Calculated properties

## CaNi<sub>2</sub>Si<sub>2</sub> (space group I4/mmm)
r2SCAN meta-GGA results
r2SCAN square-wire resistivity ρ (w = 8 nm, T = 300 K, any SOC correction included): 22.0 μΩ-cm
τ<sub>Drude</sub> (300 K, r2SCAN, SOC-corrected where applicable): 12.3 fs
Ziman resistivity ρ<sub>e</sub>-ph at T = 77 K (r²SCAN plus SOC correction, if any): 1.73 μΩ-cm
Drude plasma frequency from r2SCAN, SOC-corrected where applicable: 5.51 eV
r2SCAN phonon-limited temperature coefficient of resistivity α at room temperature with any correction for spin-orbit coupling: 0.382 % per K
ρ<sub>max</sub>/ρ<sub>min</sub> over directions (r2SCAN, SOC-corrected where applicable): 1.10

## FeB-type TiB
r2SCAN meta-GGA results
r2SCAN square-wire resistivity ρ (w = 8 nm, T = 300 K, any SOC correction included): 14.7 μΩ-cm
τ<sub>Drude</sub> (300 K, r2SCAN, SOC-corrected where applicable): 15.5 fs
Ziman resistivity ρ<sub>e</sub>-ph at T = 77 K (r²SCAN plus SOC correction, if any): 0.73 μΩ-cm
Drude plasma frequency from r2SCAN, SOC-corrected where applicable: 4.48 eV
r2SCAN phonon-limited temperature coefficient of resistivity α at room temperature with any correction for spin-orbit coupling: 0.467 % per K
ρ<sub>max</sub>/ρ<sub>min</sub> over directions (r2SCAN, SOC-corrected where applicable): 2.56

## Y<sub>4</sub>AsS<sub>3</sub> (space group I4/mmm)
r2SCAN meta-GGA results
r2SCAN square-wire resistivity ρ (w = 8 nm, T = 300 K, any SOC correction included): 32.8 μΩ-cm
Drude relaxation time at room temperature: 7.01 fs
Ziman resistivity ρ<sub>e</sub>-ph at T = 77 K (r²SCAN plus SOC correction, if any): 3.48 μΩ-cm
r2SCAN plasma frequency: 5.69 eV
r2SCAN phonon-limited temperature coefficient of resistivity α at room temperature with any correction for spin-orbit coupling: 0.361 % per K
ρ<sub>max</sub>/ρ<sub>min</sub> over directions (r2SCAN, SOC-corrected where applicable): 1.07

## TiNb2C3 (space group P-3m1), spin-orbit: if heavy
r2SCAN meta-GGA results
r2SCAN square-wire resistivity ρ (w = 8 nm, T = 300 K, any SOC correction included): 34.3 μΩ-cm

## YRh<sub>3</sub>P (space group I4mm)
r2SCAN meta-GGA results
r2SCAN square-wire resistivity ρ (w = 8 nm, T = 300 K, any SOC correction included): 43.1 μΩ-cm
τ<sub>Drude</sub> (300 K, r2SCAN, SOC-corrected where applicable): 14.6 fs
Ziman resistivity ρ<sub>e</sub>-ph at T = 77 K (r²SCAN plus SOC correction, if any): 4.35 μΩ-cm
Drude plasma frequency from r2SCAN, SOC-corrected where applicable: 3.56 eV
r2SCAN phonon-limited temperature coefficient of resistivity α at room temperature with any correction for spin-orbit coupling: 0.364 % per K
ρ<sub>max</sub>/ρ<sub>min</sub> over directions (r2SCAN, SOC-corrected where applicable): 1.02

## PdCd (space group P4/mmm)
r2SCAN meta-GGA results
r2SCAN square-wire resistivity ρ (w = 8 nm, T = 300 K, any SOC correction included): 13.4 μΩ-cm
τ<sub>Drude</sub> (300 K, r2SCAN, SOC-corrected where applicable): 29.1 fs
Ziman resistivity ρ<sub>e</sub>-ph at T = 77 K (r²SCAN plus SOC correction, if any): 0.65 μΩ-cm
Drude plasma frequency from r2SCAN, SOC-corrected where applicable: 7.17 eV
r2SCAN phonon-limited temperature coefficient of resistivity α at room temperature with any correction for spin-orbit coupling: 0.347 % per K
ρ<sub>max</sub>/ρ<sub>min</sub> over crystal directions: 1.95

## Y4InSe3 (space group I4/mmm)
r2SCAN meta-GGA results
r2SCAN square-wire resistivity ρ (w = 8 nm, T = 300 K, any SOC correction included): 63.0 μΩ-cm
τ<sub>Drude</sub> (300 K, r2SCAN, SOC-corrected where applicable): 16.3 fs
Ziman resistivity ρ<sub>e</sub>-ph at T = 77 K (r²SCAN plus SOC correction, if any): 5.05 μΩ-cm
Drude plasma frequency from r2SCAN, SOC-corrected where applicable: 3.14 eV
r2SCAN phonon-limited temperature coefficient of resistivity α at room temperature with any correction for spin-orbit coupling: 0.356 % per K
ρ<sub>max</sub>/ρ<sub>min</sub> over crystal directions: 1.07

## Rh7B3 (space group P63mc)
r2SCAN meta-GGA results
r2SCAN square-wire resistivity ρ (w = 8 nm, T = 300 K, any SOC correction included): 117.1 μΩ-cm
Drude relaxation time at room temperature: 7.42 fs
Ziman resistivity ρ<sub>e</sub>-ph at T = 77 K (r²SCAN plus SOC correction, if any): 17.99 μΩ-cm
r2SCAN plasma frequency: 2.45 eV
r2SCAN phonon-limited temperature coefficient of resistivity α at room temperature with any correction for spin-orbit coupling: 0.366 % per K
ρ<sub>max</sub>/ρ<sub>min</sub> over directions (r2SCAN, SOC-corrected where applicable): 1.07

## BaZn3Al2 (space group Cmcm)
r2SCAN meta-GGA results
r2SCAN square-wire resistivity ρ (w = 8 nm, T = 300 K, any SOC correction included): 46.6 μΩ-cm
τ<sub>Drude</sub> (300 K, r2SCAN, SOC-corrected where applicable): 11.0 fs
Ziman resistivity ρ<sub>e</sub>-ph at T = 77 K (r²SCAN plus SOC correction, if any): 6.43 μΩ-cm
r2SCAN plasma frequency: 3.53 eV
r2SCAN phonon-limited temperature coefficient of resistivity α at room temperature with any correction for spin-orbit coupling: 0.358 % per K
ρ<sub>max</sub>/ρ<sub>min</sub> over directions (r2SCAN, SOC-corrected where applicable): 1.56

## Ca<sub>2</sub>Pd<sub>2</sub>Ga (space group C2/c)
r2SCAN meta-GGA results
r2SCAN square-wire resistivity ρ (w = 8 nm, T = 300 K, any SOC correction included): 36.0 μΩ-cm
τ<sub>Drude</sub> (300 K, r2SCAN, SOC-corrected where applicable): 31.6 fs
Ziman resistivity ρ<sub>e</sub>-ph at T = 77 K (r²SCAN plus SOC correction, if any): 3.44 μΩ-cm
Drude plasma frequency from r2SCAN, SOC-corrected where applicable: 2.86 eV
r2SCAN phonon-limited temperature coefficient of resistivity α at room temperature with any correction for spin-orbit coupling: 0.352 % per K
ρ<sub>max</sub>/ρ<sub>min</sub> over directions (r2SCAN, SOC-corrected where applicable): 3.05

## Ti2AlC MAX phase (space group P63/mmc)
r2SCAN meta-GGA results
r2SCAN square-wire resistivity ρ (w = 8 nm, T = 300 K, any SOC correction included): 16.8 μΩ-cm
Drude relaxation time at room temperature: 28.1 fs
Ziman resistivity ρ<sub>e</sub>-ph at T = 77 K (r²SCAN plus SOC correction, if any): 0.66 μΩ-cm
r2SCAN plasma frequency: 3.95 eV
r2SCAN phonon-limited temperature coefficient of resistivity α at room temperature with any correction for spin-orbit coupling: 0.449 % per K
ρ<sub>max</sub>/ρ<sub>min</sub> over directions (r2SCAN, SOC-corrected where applicable): 3.95

## V<sub>3</sub>AlC<sub>2</sub> (space group P6<sub>3</sub>/mmc)
r2SCAN meta-GGA results
r2SCAN square-wire resistivity ρ (w = 8 nm, T = 300 K, any SOC correction included): 28.7 μΩ-cm
Drude relaxation time at room temperature: 17.8 fs
Ziman resistivity ρ<sub>e</sub>-ph at T = 77 K (r²SCAN plus SOC correction, if any): 1.12 μΩ-cm
r2SCAN plasma frequency: 3.43 eV
r2SCAN phonon-limited temperature coefficient of resistivity α at room temperature with any correction for spin-orbit coupling: 0.507 % per K
ρ<sub>max</sub>/ρ<sub>min</sub> over directions (r2SCAN, SOC-corrected where applicable): 3.17

## TiNb<sub>5</sub>C<sub>5</sub> (space group C2/m)
r2SCAN meta-GGA results
r2SCAN square-wire resistivity ρ (w = 8 nm, T = 300 K, any SOC correction included): 50.5 μΩ-cm
τ<sub>Drude</sub> (300 K, r2SCAN, SOC-corrected where applicable): 9.7 fs
Ziman resistivity ρ<sub>e</sub>-ph at T = 77 K (r²SCAN plus SOC correction, if any): 3.53 μΩ-cm
Drude plasma frequency from r2SCAN, SOC-corrected where applicable: 3.61 eV
r2SCAN phonon-limited temperature coefficient of resistivity α at room temperature with any correction for spin-orbit coupling: 0.442 % per K
ρ<sub>max</sub>/ρ<sub>min</sub> over directions (r2SCAN, SOC-corrected where applicable): 1.48

## Sc<sub>5</sub>GeS<sub>5</sub> (space group C2/m)
r2SCAN meta-GGA results
r2SCAN square-wire resistivity ρ (w = 8 nm, T = 300 K, any SOC correction included): 44.3 μΩ-cm
τ<sub>Drude</sub> (300 K, r2SCAN, SOC-corrected where applicable): 21.5 fs
Ziman resistivity ρ<sub>e</sub>-ph at T = 77 K (r²SCAN plus SOC correction, if any): 2.32 μΩ-cm
Drude plasma frequency from r2SCAN, SOC-corrected where applicable: 2.95 eV
r2SCAN phonon-limited temperature coefficient of resistivity α at room temperature with any correction for spin-orbit coupling: 0.401 % per K
ρ<sub>max</sub>/ρ<sub>min</sub> over directions (r2SCAN, SOC-corrected where applicable): 1.26

## Sm5Zn (space group C2/m)
r2SCAN meta-GGA results
r2SCAN square-wire resistivity ρ (w = 8 nm, T = 300 K, any SOC correction included): 123.3 μΩ-cm
Drude relaxation time at room temperature: 4.62 fs
Ziman resistivity ρ<sub>e</sub>-ph at T = 77 K (r²SCAN plus SOC correction, if any): 28.39 μΩ-cm
r2SCAN plasma frequency: 2.91 eV
r2SCAN phonon-limited temperature coefficient of resistivity α at room temperature with any correction for spin-orbit coupling: 0.340 % per K
ρ<sub>max</sub>/ρ<sub>min</sub> over directions (r2SCAN, SOC-corrected where applicable): 1.30

## Sc5Ti3N8 (space group R-3m)
r2SCAN meta-GGA results
r2SCAN square-wire resistivity ρ (w = 8 nm, T = 300 K, any SOC correction included): 31.9 μΩ-cm
τ<sub>Drude</sub> (300 K, r2SCAN, SOC-corrected where applicable): 11.2 fs
Ziman resistivity ρ<sub>e</sub>-ph at T = 77 K (r²SCAN plus SOC correction, if any): 0.78 μΩ-cm
Drude plasma frequency from r2SCAN, SOC-corrected where applicable: 5.25 eV
r2SCAN phonon-limited temperature coefficient of resistivity α at room temperature with any correction for spin-orbit coupling: 0.491 % per K
ρ<sub>max</sub>/ρ<sub>min</sub> over directions (r2SCAN, SOC-corrected where applicable): 1.03